## AB-type thermal ALD of Ir on the Ir(111) surface with A = IrF$_{6}$ and B = AlH$_{3}$(N(CH$_{3}$)$_{3}$), doses: 10 Pa for 2 s then 100 Pa for 10 s, with 5 s purges
a mean-field microkinetic model on RPBE//rev-vdW-DF2 (worse than guessing on published processes) results
remark: this model missed its lab check; some by-products' volatility is assumed; the cycles deposit an excess of the co-reactant's metal, off the film's composition, with solid C favoured; the co-reactant alone keeps depositing its own metal; not yet steady
net Ir gain per ALD cycle at a substrate temperature of 400 °C: 0.53 atoms/nm²